Computed values

When CoTi₂ in I4/mmm is calculated with r2SCAN+SOC, the magnetic moment per atom is 0.18 Bohr magnetons per atom.
When GaInMo₂O₆ in Pm is calculated with hybrid DFT (HSE06), the E_f is -1.52 eV atom⁻¹.